Relaxed structures from a DFT study of these cases:
- atomic O on the Ni-terminated δ-Ni2Si(100) surface; axes b < a < c, 1.9 O atoms/nm²
- subsurface interstitial O under the Ni-terminated δ-Ni2Si(100) surface; axes b < a < c, 1.9 O atoms/nm²
- inward diffusion of O at the Ni-terminated δ-Ni2Si(100) surface; axes b < a < c, 1.9 O atoms/nm²
- outward diffusion of O at the Ni-terminated δ-Ni2Si(100) surface; axes b < a < c, 1.9 O atoms/nm²
- the transition state for diffusion of O into the Ni-terminated δ-Ni2Si(100) surface; axes b < a < c, 1.9 O atoms/nm²

They can include metastable forms, forms that only their symmetry keeps from distorting, and reference structures, such as a clean host or a free molecule. Many lattices were held, and may come from another functional. Learned potentials proposed many of the starting structures, and made any amorphous part.

A slab (40 Ni, 1 O and 20 Si atoms), relaxed in rev-vdW-DF2 with the first 24 atoms held:
61
Lattice="7.9554 0 0 -3.4654 6.5672 0 0 0 25.6" pbc="T T F"
Ni 0.833 1.489 5.5
Ni -0.9 4.773 5.5
Ni 3.056 2.662 6.145
Ni 1.323 5.945 6.145
Si 6.811 0.446 6.372
Si 5.078 3.729 6.372
Si 2.833 0.446 6.732
Si 1.101 3.729 6.732
Ni -0.922 2.662 6.958
Ni -2.655 5.945 6.958
Ni 4.811 1.489 7.603
Ni 3.078 4.773 7.603
Ni 1.412 1.794 8.006
Ni -0.321 5.078 8.006
Ni 7.145 0.622 8.652
Ni 5.412 3.905 8.652
Si 3.39 2.838 8.878
Si 1.657 6.122 8.878
Si -0.588 2.838 9.238
Si -2.321 6.122 9.238
Ni 3.167 0.622 9.464
Ni 1.434 3.905 9.464
Ni 5.39 1.794 10.109
Ni 3.657 5.078 10.109
Ni 0.819 1.485 10.528
Ni -0.911 4.763 10.528
Ni 3.05 2.657 11.143
Ni 1.315 5.944 11.143
Si 6.809 0.448 11.393
Si 5.079 3.727 11.393
Si 2.821 0.44 11.742
Si 1.088 3.724 11.754
Ni -0.918 2.664 12.026
Ni -2.655 5.945 12.007
Ni 4.799 1.483 12.591
Ni 3.065 4.766 12.569
Ni 1.397 1.765 13.029
Ni -0.354 5.084 13.029
Ni 7.145 0.621 13.66
Ni 5.411 3.907 13.661
Si 3.392 2.831 13.869
Si 1.651 6.129 13.869
Si -0.629 2.817 14.344
Si -2.365 6.099 14.311
Ni 1.398 3.887 14.395
Ni 3.131 0.604 14.487
Ni 3.574 5.036 15.021
Ni 5.357 1.777 15.069
Ni 0.895 1.518 15.59
Ni -0.841 4.809 15.59
Ni 3.056 2.605 16.079
Ni 1.276 5.98 16.08
Si 6.717 0.417 16.712
Si 1.092 3.726 16.714
Si 5.001 3.67 16.709
Ni -2.761 5.891 16.679
Si 2.675 0.363 16.847
Ni -0.953 2.647 16.767
Ni 3.028 4.747 17.362
Ni 4.822 1.497 17.525
O 3.331 0.713 18.306

A slab (40 Ni, 1 O and 20 Si atoms), relaxed in rev-vdW-DF2 with the first 24 atoms held:
61
Lattice="7.9554 0 0 -3.4654 6.5672 0 0 0 25.6" pbc="T T F"
Ni 0.833 1.489 5.5
Ni -0.9 4.773 5.5
Ni 3.056 2.662 6.145
Ni 1.323 5.945 6.145
Si 6.811 0.446 6.372
Si 5.078 3.729 6.372
Si 2.833 0.446 6.732
Si 1.101 3.729 6.732
Ni -0.922 2.662 6.958
Ni -2.655 5.945 6.958
Ni 4.811 1.489 7.603
Ni 3.078 4.773 7.603
Ni 1.412 1.794 8.006
Ni -0.321 5.078 8.006
Ni 7.145 0.622 8.652
Ni 5.412 3.905 8.652
Si 3.39 2.838 8.878
Si 1.657 6.122 8.878
Si -0.588 2.838 9.238
Si -2.321 6.122 9.238
Ni 3.167 0.622 9.464
Ni 1.434 3.905 9.464
Ni 5.39 1.794 10.109
Ni 3.657 5.078 10.109
Ni 0.819 1.486 10.527
Ni -0.902 4.77 10.528
Ni 3.053 2.662 11.144
Ni 1.32 5.943 11.145
Si 6.809 0.448 11.406
Si 5.086 3.733 11.359
Si 2.827 0.441 11.75
Si 1.097 3.727 11.752
Ni -0.912 2.663 12.022
Ni -2.655 5.957 12.004
Ni 4.8 1.481 12.578
Ni 3.069 4.78 12.591
Ni 1.396 1.784 13.024
Ni -0.347 5.058 13.045
Ni 5.401 3.907 13.598
Ni 7.131 0.633 13.704
Si 3.386 2.841 13.892
Si 1.658 6.12 13.867
Si -0.634 2.858 14.338
Si -2.362 6.106 14.309
Ni 3.132 0.602 14.439
Ni 1.415 3.887 14.441
Ni 5.303 1.83 15.026
Ni 3.7 5.007 15.09
Ni 0.924 1.509 15.545
Ni -1.049 4.775 15.637
Ni 1.159 5.872 16.052
Ni 3.059 2.722 16.15
Si 6.646 0.4 16.391
Ni -0.928 2.578 16.74
Si 2.762 0.488 16.776
Si 1.036 3.723 16.776
Si 5.052 3.633 16.942
Ni -2.764 6.096 16.969
Ni 4.785 1.375 17.37
Ni 2.904 4.907 17.457
O 4.672 4.678 18.211

A slab (40 Ni, 1 O and 20 Si atoms), relaxed in rev-vdW-DF2 with the first 24 atoms held:
61
Lattice="7.9554 0 0 -3.4654 6.5672 0 0 0 25.6" pbc="T T F"
Ni 0.833 1.489 5.5
Ni -0.9 4.773 5.5
Ni 3.056 2.662 6.145
Ni 1.323 5.945 6.145
Si 6.811 0.446 6.372
Si 5.078 3.729 6.372
Si 2.833 0.446 6.732
Si 1.101 3.729 6.732
Ni -0.922 2.662 6.958
Ni -2.655 5.945 6.958
Ni 4.811 1.489 7.603
Ni 3.078 4.773 7.603
Ni 1.412 1.794 8.006
Ni -0.321 5.078 8.006
Ni 7.145 0.622 8.652
Ni 5.412 3.905 8.652
Si 3.39 2.838 8.878
Si 1.657 6.122 8.878
Si -0.588 2.838 9.238
Si -2.321 6.122 9.238
Ni 3.167 0.622 9.464
Ni 1.434 3.905 9.464
Ni 5.39 1.794 10.109
Ni 3.657 5.078 10.109
Ni 0.826 1.482 10.526
Ni -0.91 4.77 10.526
Ni 3.055 2.659 11.141
Ni 1.32 5.947 11.141
Si 6.811 0.447 11.385
Si 5.079 3.729 11.385
Si 1.092 3.726 11.737
Si 2.831 0.445 11.758
Ni -0.917 2.665 12.012
Ni -2.649 5.949 12.017
Ni 4.805 1.487 12.6
Ni 3.051 4.76 12.582
Ni 1.402 1.807 13.024
Ni -0.317 5.064 13.025
Ni 7.145 0.618 13.64
Ni 5.407 3.91 13.64
Si 3.38 2.853 13.9
Si 1.663 6.108 13.901
Si -0.635 2.815 14.322
Si -2.351 6.107 14.325
Ni 3.158 0.619 14.433
Ni 1.371 3.873 14.561
Ni 3.6 5.05 15.02
Ni 5.375 1.788 15.079
Ni 0.867 1.509 15.529
Ni -0.866 4.792 15.53
Ni 2.993 2.631 16.129
Ni 1.26 5.914 16.13
Si 6.706 0.398 16.7
Si 4.979 3.673 16.7
Ni -2.693 5.928 16.691
Si 2.779 0.419 16.774
Ni -1.015 2.615 16.811
Si 1.197 3.781 16.98
Ni 4.72 1.444 17.425
Ni 3.135 4.805 17.41
O 0.176 3.241 18.114

A slab (40 Ni, 1 O and 20 Si atoms), relaxed in rev-vdW-DF2 with the first 24 atoms held:
61
Lattice="7.9554 0 0 -3.4654 6.5672 0 0 0 25.6" pbc="T T F"
Ni 0.833 1.489 5.5
Ni -0.9 4.773 5.5
Ni 3.056 2.662 6.145
Ni 1.323 5.945 6.145
Si 6.811 0.446 6.372
Si 5.078 3.729 6.372
Si 2.833 0.446 6.732
Si 1.101 3.729 6.732
Ni -0.922 2.662 6.958
Ni -2.655 5.945 6.958
Ni 4.811 1.489 7.603
Ni 3.078 4.773 7.603
Ni 1.412 1.794 8.006
Ni -0.321 5.078 8.006
Ni 7.145 0.622 8.652
Ni 5.412 3.905 8.652
Si 3.39 2.838 8.878
Si 1.657 6.122 8.878
Si -0.588 2.838 9.238
Si -2.321 6.122 9.238
Ni 3.167 0.622 9.464
Ni 1.434 3.905 9.464
Ni 5.39 1.794 10.109
Ni 3.657 5.078 10.109
Ni 0.848 1.497 10.522
Ni -0.886 4.78 10.525
Ni 3.062 2.665 11.12
Ni 1.34 5.954 11.171
Si 6.831 0.455 11.339
Si 5.094 3.737 11.362
Si 2.843 0.452 11.749
Si 1.112 3.734 11.75
Ni -0.897 2.672 11.991
Ni -2.632 5.959 11.993
Ni 4.77 1.536 12.615
Ni 3.095 4.712 12.615
Ni 1.429 1.804 13.035
Ni -0.314 5.082 13.044
Ni 7.194 0.647 13.55
Ni 5.449 3.922 13.59
Si 1.679 6.134 13.865
Si 3.366 2.826 13.991
Si -0.597 2.835 14.324
Si -2.327 6.115 14.325
Ni 3.164 0.617 14.507
Ni 1.428 3.906 14.506
Ni 5.524 1.577 15.067
Ni 3.552 5.314 15.069
O 4.454 3.406 15.367
Ni 0.782 1.462 15.575
Ni -0.813 4.817 15.578
Ni 1.297 5.932 16.136
Ni 2.807 2.53 16.337
Ni -0.991 2.664 16.814
Ni -2.691 5.887 16.814
Si 2.807 0.335 16.853
Si 6.732 0.404 16.882
Si 0.996 3.769 16.853
Si 4.931 3.651 17.112
Ni 4.755 1.41 17.509
Ni 2.981 4.771 17.51

A slab (40 Ni, 1 O and 20 Si atoms), relaxed in rev-vdW-DF2 with the first 24 atoms held:
61
Lattice="7.9554 0 0 -3.4654 6.5672 0 0 0 25.6" pbc="T T F"
Ni 0.833 1.489 5.5
Ni -0.9 4.773 5.5
Ni 3.056 2.662 6.145
Ni 1.323 5.945 6.145
Si 6.811 0.446 6.372
Si 5.078 3.729 6.372
Si 2.833 0.446 6.732
Si 1.101 3.729 6.732
Ni -0.922 2.662 6.958
Ni -2.655 5.945 6.958
Ni 4.811 1.489 7.603
Ni 3.078 4.773 7.603
Ni 1.412 1.794 8.006
Ni -0.321 5.078 8.006
Ni 7.145 0.622 8.652
Ni 5.412 3.905 8.652
Si 3.39 2.838 8.878
Si 1.657 6.122 8.878
Si -0.588 2.838 9.238
Si -2.321 6.122 9.238
Ni 3.167 0.622 9.464
Ni 1.434 3.905 9.464
Ni 5.39 1.794 10.109
Ni 3.657 5.078 10.109
Ni 0.825 1.485 10.531
Ni -0.914 4.765 10.52
Ni 3.052 2.659 11.143
Ni 1.308 5.937 11.143
Si 6.812 0.446 11.381
Si 5.083 3.732 11.384
Si 2.813 0.449 11.745
Si 1.094 3.71 11.745
Ni -0.914 2.658 12.026
Ni -2.654 5.953 12.025
Ni 4.794 1.487 12.587
Ni 3.068 4.759 12.587
Ni -0.378 5.048 12.989
Ni 1.389 1.782 13.064
Ni 7.109 0.603 13.636
Ni 5.444 3.922 13.626
Si 1.54 6.06 13.742
Si 3.42 2.854 13.925
Si -0.601 2.813 14.357
Si -2.349 6.126 14.357
Ni 3.154 0.626 14.464
Ni 1.43 3.892 14.464
Ni 5.298 1.929 15.076
Ni 3.717 4.927 15.076
O 6.359 0.207 15.537
Ni -0.815 4.818 15.512
Ni 0.956 1.553 15.653
Ni 1.242 5.903 16.134
Ni 3.06 2.664 16.183
Si 2.846 0.457 16.822
Ni -0.938 2.746 16.808
Si 1.117 3.733 16.822
Ni -2.594 5.885 16.809
Si 4.964 3.67 16.929
Si 6.929 0.508 17.181
Ni 4.819 1.451 17.52
Ni 3.051 4.801 17.52

A slab (40 Ni, 1 O and 20 Si atoms), relaxed in rev-vdW-DF2 with the first 24 atoms held:
61
Lattice="7.9554 0 0 -3.4654 6.5672 0 0 0 25.6" pbc="T T F"
Ni 0.833 1.489 5.5
Ni -0.9 4.773 5.5
Ni 3.056 2.662 6.145
Ni 1.323 5.945 6.145
Si 6.811 0.446 6.372
Si 5.078 3.729 6.372
Si 2.833 0.446 6.732
Si 1.101 3.729 6.732
Ni -0.922 2.662 6.958
Ni -2.655 5.945 6.958
Ni 4.811 1.489 7.603
Ni 3.078 4.773 7.603
Ni 1.412 1.794 8.006
Ni -0.321 5.078 8.006
Ni 7.145 0.622 8.652
Ni 5.412 3.905 8.652
Si 3.39 2.838 8.878
Si 1.657 6.122 8.878
Si -0.588 2.838 9.238
Si -2.321 6.122 9.238
Ni 3.167 0.622 9.464
Ni 1.434 3.905 9.464
Ni 5.39 1.794 10.109
Ni 3.657 5.078 10.109
Ni 0.846 1.508 10.535
Ni -0.89 4.773 10.531
Ni 3.078 2.667 11.148
Ni 1.341 5.943 11.135
Si 6.816 0.464 11.332
Si 5.089 3.729 11.384
Si 2.851 0.44 11.736
Si 1.12 3.719 11.751
Ni -0.901 2.689 12.012
Ni -2.65 5.956 11.961
Ni 4.797 1.464 12.614
Ni 3.058 4.781 12.623
Ni 1.47 1.783 13.061
Ni -0.244 5.085 13.05
Ni 7.102 0.688 13.535
Ni 5.448 3.919 13.627
Si 3.419 2.832 13.941
Si 1.71 6.144 14.038
Si -2.138 6.09 14.159
Si -0.616 2.845 14.382
Ni 1.41 3.907 14.529
Ni 3.212 0.613 14.576
Ni 5.354 1.846 15.099
Ni 3.627 4.832 15.129
O 0.052 0.007 15.188
Ni 1.024 1.67 15.687
Ni -0.885 4.813 15.691
Ni 3.102 2.669 16.197
Ni 1.386 5.98 16.288
Ni -0.914 2.565 16.834
Si 2.846 0.443 16.893
Si 1.115 3.739 16.866
Si 5.106 3.777 16.888
Ni -2.714 6.066 17.039
Si 6.633 0.387 17.547
Ni 4.774 1.575 17.532
Ni 3.093 4.712 17.572

A slab (40 Ni, 1 O and 20 Si atoms), relaxed in rev-vdW-DF2 with the first 24 atoms held:
61
Lattice="7.9554 0 0 -3.4654 6.5672 0 0 0 25.6" pbc="T T F"
Ni 0.833 1.489 5.5
Ni -0.9 4.773 5.5
Ni 3.056 2.662 6.145
Ni 1.323 5.945 6.145
Si 6.811 0.446 6.372
Si 5.078 3.729 6.372
Si 2.833 0.446 6.732
Si 1.101 3.729 6.732
Ni -0.922 2.662 6.958
Ni -2.655 5.945 6.958
Ni 4.811 1.489 7.603
Ni 3.078 4.773 7.603
Ni 1.412 1.794 8.006
Ni -0.321 5.078 8.006
Ni 7.145 0.622 8.652
Ni 5.412 3.905 8.652
Si 3.39 2.838 8.878
Si 1.657 6.122 8.878
Si -0.588 2.838 9.238
Si -2.321 6.122 9.238
Ni 3.167 0.622 9.464
Ni 1.434 3.905 9.464
Ni 5.39 1.794 10.109
Ni 3.657 5.078 10.109
Ni 0.802 1.47 10.537
Ni -0.91 4.73 10.566
Ni 1.316 5.958 11.035
Ni 3.037 2.642 11.162
Si 6.781 0.428 11.419
Si 5.095 3.708 11.455
Si 1.029 3.628 11.694
Si 2.831 0.424 11.786
Ni -2.667 5.984 11.99
Ni -0.942 2.626 12.096
Ni 3.334 4.676 12.601
Ni 4.773 1.409 12.651
O 1.282 4.834 12.994
Ni 1.361 1.753 13.092
Ni -0.73 5.048 13.138
Ni 7.106 0.538 13.68
Ni 5.319 3.749 13.784
Si 3.304 2.744 14.017
Si 1.683 6.129 14.138
Si -0.707 2.693 14.434
Si -2.457 5.977 14.411
Ni 3.08 0.5 14.549
Ni 1.31 3.705 14.792
Ni 3.515 4.982 15.141
Ni 5.281 1.677 15.178
Ni 0.814 1.362 15.647
Ni -0.96 4.654 15.712
Ni 2.965 2.503 16.259
Ni 1.189 5.768 16.289
Si 2.728 0.302 16.886
Ni -1.009 2.484 16.859
Si 4.941 3.552 16.947
Ni -2.78 5.812 16.858
Si 6.623 0.25 16.985
Si 1.014 3.552 17.038
Ni 4.689 1.338 17.559
Ni 2.984 4.597 17.551

A slab (40 Ni, 1 O and 20 Si atoms), relaxed in rev-vdW-DF2 with the first 24 atoms held:
61
Lattice="7.9554 0 0 -3.4654 6.5672 0 0 0 25.6" pbc="T T F"
Ni 0.833 1.489 5.5
Ni -0.9 4.773 5.5
Ni 3.056 2.662 6.145
Ni 1.323 5.945 6.145
Si 6.811 0.446 6.372
Si 5.078 3.729 6.372
Si 2.833 0.446 6.732
Si 1.101 3.729 6.732
Ni -0.922 2.662 6.958
Ni -2.655 5.945 6.958
Ni 4.811 1.489 7.603
Ni 3.078 4.773 7.603
Ni 1.412 1.794 8.006
Ni -0.321 5.078 8.006
Ni 7.145 0.622 8.652
Ni 5.412 3.905 8.652
Si 3.39 2.838 8.878
Si 1.657 6.122 8.878
Si -0.588 2.838 9.238
Si -2.321 6.122 9.238
Ni 3.167 0.622 9.464
Ni 1.434 3.905 9.464
Ni 5.39 1.794 10.109
Ni 3.657 5.078 10.109
Ni 0.832 1.476 10.538
Ni -0.88 4.786 10.54
Ni 3.013 2.699 11.085
Ni 1.335 5.97 11.172
Si 6.835 0.43 11.391
Si 5.082 3.756 11.355
Si 1.088 3.738 11.738
Si 2.847 0.454 11.772
Ni -0.909 2.659 11.994
Ni -2.6 5.95 12.026
Ni 4.644 1.733 12.524
Ni 3.054 4.744 12.62
Ni 1.478 1.836 13.072
Ni -0.296 5.067 13.103
Ni 7.351 0.557 13.627
Ni 5.406 3.969 13.603
O 5.493 0.882 14.04
Si 3.392 2.902 14.11
Si 1.63 5.833 14.064
Si -0.617 2.805 14.285
Si -2.305 6.048 14.48
Ni 3.109 0.593 14.613
Ni 1.37 3.75 14.724
Ni 3.598 5.042 15.148
Ni 5.329 2.343 15.421
Ni 0.726 1.462 15.724
Ni -0.945 4.584 15.742
Ni 2.954 2.552 16.331
Ni 1.189 5.777 16.309
Si 2.743 0.332 16.899
Ni -2.743 5.854 16.886
Si 6.662 0.312 16.955
Si 1.032 3.594 17.025
Ni -0.964 2.552 17.218
Si 4.943 3.624 17.239
Ni 4.721 1.326 17.56
Ni 2.98 4.691 17.594

A slab (40 Ni, 1 O and 20 Si atoms), relaxed in rev-vdW-DF2 with the first 24 atoms held:
61
Lattice="7.9554 0 0 -3.4654 6.5672 0 0 0 25.6" pbc="T T F"
Ni 0.833 1.489 5.5
Ni -0.9 4.773 5.5
Ni 3.056 2.662 6.145
Ni 1.323 5.945 6.145
Si 6.811 0.446 6.372
Si 5.078 3.729 6.372
Si 2.833 0.446 6.732
Si 1.101 3.729 6.732
Ni -0.922 2.662 6.958
Ni -2.655 5.945 6.958
Ni 4.811 1.489 7.603
Ni 3.078 4.773 7.603
Ni 1.412 1.794 8.006
Ni -0.321 5.078 8.006
Ni 7.145 0.622 8.652
Ni 5.412 3.905 8.652
Si 3.39 2.838 8.878
Si 1.657 6.122 8.878
Si -0.588 2.838 9.238
Si -2.321 6.122 9.238
Ni 3.167 0.622 9.464
Ni 1.434 3.905 9.464
Ni 5.39 1.794 10.109
Ni 3.657 5.078 10.109
Ni 0.899 1.504 10.501
Ni -0.882 4.802 10.514
Ni 1.368 5.94 11.13
Ni 3.104 2.691 11.195
Si 6.857 0.427 11.331
Si 5.106 3.776 11.38
Si 2.844 0.473 11.721
Ni -0.89 2.619 11.82
Si 1.156 3.746 11.788
Ni -2.611 5.977 12.049
Ni 4.81 1.436 12.608
Ni 3.165 4.781 12.68
Ni 1.359 1.792 13.045
Ni -0.227 5.212 12.987
O -1.363 3.678 13.456
Ni 7.152 0.632 13.569
Si 3.357 2.775 13.808
Si 1.644 6.144 13.98
Si -2.416 6.147 14.427
Ni 1.425 3.917 14.49
Ni 3.117 0.605 14.556
Si -0.612 2.665 14.569
Ni 5.102 3.911 14.726
Ni 5.434 1.499 15.225
Ni 3.394 5.431 15.267
Ni 1.045 1.605 15.635
Ni -0.833 4.887 15.902
Ni 3.197 2.781 16.079
Ni 1.228 5.95 16.342
Si 1.165 3.704 16.834
Si 2.811 0.6 16.894
Ni -0.899 2.628 16.869
Ni -2.72 6.083 16.87
Si 6.639 0.411 17.126
Si 5.102 3.809 17.073
Ni 4.751 1.609 17.592
Ni 3.075 4.735 17.596

A slab (40 Ni, 1 O and 20 Si atoms), relaxed in rev-vdW-DF2 with the first 24 atoms held:
61
Lattice="7.9554 0 0 -3.4654 6.5672 0 0 0 25.6" pbc="T T F"
Ni 0.833 1.489 5.5
Ni -0.9 4.773 5.5
Ni 3.056 2.662 6.145
Ni 1.323 5.945 6.145
Si 6.811 0.446 6.372
Si 5.078 3.729 6.372
Si 2.833 0.446 6.732
Si 1.101 3.729 6.732
Ni -0.922 2.662 6.958
Ni -2.655 5.945 6.958
Ni 4.811 1.489 7.603
Ni 3.078 4.773 7.603
Ni 1.412 1.794 8.006
Ni -0.321 5.078 8.006
Ni 7.145 0.622 8.652
Ni 5.412 3.905 8.652
Si 3.39 2.838 8.878
Si 1.657 6.122 8.878
Si -0.588 2.838 9.238
Si -2.321 6.122 9.238
Ni 3.167 0.622 9.464
Ni 1.434 3.905 9.464
Ni 5.39 1.794 10.109
Ni 3.657 5.078 10.109
Ni -0.872 4.788 10.493
Ni 0.78 1.461 10.565
Ni 3.009 2.638 11.092
Ni 1.327 5.948 11.093
Si 5.06 3.72 11.351
Si 6.834 0.458 11.558
Si 2.831 0.45 11.758
Si 1.102 3.725 11.758
Ni -0.924 2.722 11.986
Ni -2.606 5.91 11.985
Ni 4.694 1.605 12.586
Ni 3.109 4.613 12.585
Ni -0.328 5.075 12.996
Ni 1.288 1.731 13.069
O 6.3 0.168 13.27
Ni 5.457 3.929 13.588
Si 3.316 2.801 13.957
Si 1.476 6.029 14.009
Si -0.669 2.729 14.354
Si -2.457 6.117 14.353
Ni 3.104 0.602 14.504
Ni 1.382 3.868 14.505
Ni 6.938 0.512 15.151
Ni 5.132 2.117 15.205
Ni 3.78 4.683 15.206
Ni 1.033 1.596 15.612
Ni -0.882 4.783 15.585
Ni 1.355 5.963 16.224
Ni 2.996 2.632 16.297
Si 2.804 0.388 16.849
Ni -0.935 2.539 16.784
Ni -2.764 6.007 16.785
Si 1.035 3.738 16.851
Si 5.083 3.733 17.011
Si 6.663 0.37 17.449
Ni 4.729 1.503 17.576
Ni 3.042 4.7 17.576

A slab (40 Ni, 1 O and 20 Si atoms), relaxed in rev-vdW-DF2 with the first 24 atoms held:
61
Lattice="7.9554 0 0 -3.4654 6.5672 0 0 0 25.6" pbc="T T F"
Ni 0.833 1.489 5.5
Ni -0.9 4.773 5.5
Ni 3.056 2.662 6.145
Ni 1.323 5.945 6.145
Si 6.811 0.446 6.372
Si 5.078 3.729 6.372
Si 2.833 0.446 6.732
Si 1.101 3.729 6.732
Ni -0.922 2.662 6.958
Ni -2.655 5.945 6.958
Ni 4.811 1.489 7.603
Ni 3.078 4.773 7.603
Ni 1.412 1.794 8.006
Ni -0.321 5.078 8.006
Ni 7.145 0.622 8.652
Ni 5.412 3.905 8.652
Si 3.39 2.838 8.878
Si 1.657 6.122 8.878
Si -0.588 2.838 9.238
Si -2.321 6.122 9.238
Ni 3.167 0.622 9.464
Ni 1.434 3.905 9.464
Ni 5.39 1.794 10.109
Ni 3.657 5.078 10.109
Ni 0.823 1.486 10.527
Ni -0.907 4.766 10.527
Ni 3.053 2.664 11.14
Ni 1.323 5.943 11.14
Si 6.812 0.446 11.388
Si 5.079 3.731 11.387
Si 2.825 0.442 11.737
Si 1.098 3.729 11.758
Ni -0.916 2.666 12.019
Ni -2.649 5.949 12.014
Ni 4.783 1.476 12.584
Ni 3.071 4.77 12.601
Ni 1.415 1.78 13.025
Ni -0.333 5.09 13.025
Ni 7.138 0.625 13.643
Ni 5.408 3.899 13.642
Si 3.392 2.822 13.905
Si 1.644 6.136 13.904
Si -0.623 2.822 14.327
Si -2.372 6.096 14.325
Ni 1.421 3.901 14.436
Ni 3.099 0.588 14.568
Ni 5.328 1.763 15.025
Ni 3.639 5.069 15.081
Ni 0.863 1.509 15.53
Ni -0.87 4.789 15.531
Ni 2.991 2.629 16.134
Ni 1.255 5.914 16.134
Si 6.707 0.388 16.707
Ni -0.963 2.642 16.695
Si 4.972 3.681 16.71
Si 1.045 3.702 16.776
Ni -2.751 5.898 16.809
Si 2.925 0.497 16.986
Ni 4.865 1.52 17.414
Ni 2.985 4.726 17.427
O -1.564 6.525 18.117

A slab (40 Ni, 1 O and 20 Si atoms), relaxed in rev-vdW-DF2 with the first 24 atoms held:
61
Lattice="7.9554 0 0 -3.4654 6.5672 0 0 0 25.6" pbc="T T F"
Ni 0.833 1.489 5.5
Ni -0.9 4.773 5.5
Ni 3.056 2.662 6.145
Ni 1.323 5.945 6.145
Si 6.811 0.446 6.372
Si 5.078 3.729 6.372
Si 2.833 0.446 6.732
Si 1.101 3.729 6.732
Ni -0.922 2.662 6.958
Ni -2.655 5.945 6.958
Ni 4.811 1.489 7.603
Ni 3.078 4.773 7.603
Ni 1.412 1.794 8.006
Ni -0.321 5.078 8.006
Ni 7.145 0.622 8.652
Ni 5.412 3.905 8.652
Si 3.39 2.838 8.878
Si 1.657 6.122 8.878
Si -0.588 2.838 9.238
Si -2.321 6.122 9.238
Ni 3.167 0.622 9.464
Ni 1.434 3.905 9.464
Ni 5.39 1.794 10.109
Ni 3.657 5.078 10.109
Ni 0.848 1.496 10.54
Ni -0.899 4.76 10.541
Ni 3.062 2.676 11.142
Ni 1.325 5.96 11.139
Si 6.825 0.448 11.307
Si 5.085 3.722 11.398
Si 2.821 0.467 11.741
Si 1.093 3.74 11.738
Ni -0.9 2.656 12.036
Ni -2.627 5.938 11.994
Ni 4.781 1.483 12.607
Ni 3.045 4.757 12.604
Ni 1.431 1.843 13.099
Ni -0.274 5.15 13.054
Ni 7.158 0.534 13.49
Ni 5.496 3.93 13.636
Si 3.407 2.894 13.955
Si 1.659 6.166 13.962
Si -0.514 2.909 14.289
Si -2.294 6.131 14.327
Ni 3.115 0.655 14.591
Ni 1.465 3.964 14.586
Ni 5.158 1.956 15.088
Ni 3.744 5.062 15.051
O 7.128 1.469 15.272
Ni -0.75 4.772 15.638
Ni 1.115 1.79 15.975
Ni 1.42 6.13 16.211
Ni 3.181 2.858 16.272
Ni -2.488 6.086 16.738
Si 5.21 3.827 16.797
Si 2.993 0.634 16.931
Si 1.253 3.977 16.939
Si 6.948 0.727 16.973
Ni 3.257 5.049 17.417
Ni 4.978 1.668 17.547
Ni -0.724 2.992 17.473

A slab (40 Ni, 1 O and 20 Si atoms), relaxed in rev-vdW-DF2 with the first 24 atoms held:
61
Lattice="7.9554 0 0 -3.4654 6.5672 0 0 0 25.6" pbc="T T F"
Ni 0.833 1.489 5.5
Ni -0.9 4.773 5.5
Ni 3.056 2.662 6.145
Ni 1.323 5.945 6.145
Si 6.811 0.446 6.372
Si 5.078 3.729 6.372
Si 2.833 0.446 6.732
Si 1.101 3.729 6.732
Ni -0.922 2.662 6.958
Ni -2.655 5.945 6.958
Ni 4.811 1.489 7.603
Ni 3.078 4.773 7.603
Ni 1.412 1.794 8.006
Ni -0.321 5.078 8.006
Ni 7.145 0.622 8.652
Ni 5.412 3.905 8.652
Si 3.39 2.838 8.878
Si 1.657 6.122 8.878
Si -0.588 2.838 9.238
Si -2.321 6.122 9.238
Ni 3.167 0.622 9.464
Ni 1.434 3.905 9.464
Ni 5.39 1.794 10.109
Ni 3.657 5.078 10.109
Ni 0.82 1.481 10.529
Ni -0.912 4.766 10.532
Ni 3.057 2.662 11.15
Ni 1.319 5.943 11.127
Si 6.814 0.447 11.391
Si 5.081 3.731 11.388
Si 1.09 3.733 11.75
Si 2.832 0.434 11.751
Ni -0.917 2.668 12.031
Ni -2.646 5.946 12.032
Ni 4.812 1.456 12.585
Ni 3.051 4.791 12.585
Ni 1.403 1.79 12.999
Ni -0.348 5.062 13.038
Ni 5.401 3.899 13.643
Ni 7.146 0.622 13.655
Si 3.382 2.834 13.841
Si 1.695 6.141 13.979
Ni 3.139 0.569 14.432
Si -0.664 2.804 14.369
Ni 1.376 3.912 14.432
Si -2.392 6.077 14.37
Ni 5.305 1.794 15.065
Ni 3.608 5.009 15.064
Ni 0.924 1.537 15.426
Ni -0.956 4.742 15.666
Ni 2.996 2.63 16.038
Ni 1.292 5.929 16.204
Si 2.76 0.431 16.736
Si 1.048 3.677 16.736
Si 5.054 3.716 16.669
Ni -0.918 2.495 16.841
Ni -2.79 6.043 16.84
Ni 4.624 1.568 17.458
Ni 3.038 4.574 17.457
Si 6.303 0.178 17.699
O -0.188 0.951 17.843
